Computed values

crystal	space group	theory	remark	highest Γ-point phonon frequency [cm⁻¹]
In3PAs2	Cmc2_1, orthorhombic	PBEsol	without LO-TO splitting	315
Tl2HSCl	P4mm, tetragonal	LDA	without LO-TO splitting	2439
Rh2Ga2Ge	P-3m1, trigonal	PBEsol	without LO-TO splitting	235
ZrNi2Ge	P6_3/mmc, hexagonal	MACE-MPA-0 (machine-learned potential)	without LO-TO splitting	242